1. bare NiSi(010), in the setting Pnma, whose b is the shortest axis, surface Ni atom (bonded to 4 Si, and to S of the adsorbate; level with the adsorbate-free surface's top heavy atom) beside adsorbed atomic S, coverage 0.89 per nm²: PBEsol ΔSCF on r2SCAN+rVV10 geometries (remark: its lab check passed, but had no case like this; the thin slab distorts; the surface is metastable, as it has a lower form; its calibration, in a metal, may not carry over; a bond of the surface opens) Ni 2p3/2 BE (vs. EF, one-point calibration to experiment) 852.97 eV
2. clean (110) surface of NiAl, surface Ni atom (bonded to 6 Al and 4 Ni, and to Mo of the adsorbate; 0.2 Å below the adsorbate-free surface's top heavy atom) beside reacted MoOCl4 (split into Cl3MoO (on Al and Ni) and Cl (on Al and Ni)), adsorption density 1.08 nm⁻²: RPBE ΔSCF on r2SCAN+rVV10 geometries (remark: its lab check passed, but had no case like this; other products may be lower) Ni 2p3/2 BE (vs. EF, one-point calibration to experiment) 853.31 eV, Ni 2p3/2 CLS relative to the substrate component 0.44 eV